Q: What does HSE06 give for the antimony–carbon complex (Sb(Si)–Cᵢ) in diamond cubic Si (charge 0, spin 1/2, about Cs symmetry, nucleus: Si with 1 C at 1.77 Å, 2 Si at 2.31 Å and 1 Sb at 2.67 Å, 2.74 Å from the atom with the most spin) (remark: the isotropic part lacks core polarization)?
A: The ²⁹Si Fermi contact term is -29.0 MHz and the ²⁹Si anisotropic hyperfine parameter b (with A∥ = a + 2b) is 0.62 MHz.